Calculated properties

Crystal & Symmetry & Theory & Calculated band gap E_g [eV] \\
\hline
TlAuI2 & I-42m & HSE06 & 2.04 \\
ZnCu2GeTe4 & I-42m & HSEsol & 0.46 \\
Mo4O11 & Pc & r2SCAN+U & 0.51 \\
AlMg2AgS4 & Pmn2_1 & HSE06 & 3.79 \\
CeY2O5 & Cm & HSE06 & 3.34 \\
Ca3TeO6 & P21/c & G0W0 with spin-orbit coupling & 6.34 \\
PbLa2I2 & R-3m & rev-vdW-DF2 & 0.26 \\
ordered SrI0.5Cl1.5 & P3m1 & HSE06+D3 & 5.60 \\